Computed values

* Li5Pb2Cl13 (P-1), gap: HSE06, wavelength: 589, thickness: 500: r²SCAN with spin-orbit coupling, by independent particles and with the shift to HSE06's gap polarization-dependent absorption edge shift including spin-orbit effects 0.19 eV, linear absorption coefficient at a wavelength of 589 nm including spin-orbit effects 0.00 per μm, upper limit of solar power conversion efficiency (PCE) for a 500 nm film with SOC included 13.0 %, IPA optical dielectric constant including spin-orbit interaction 3.75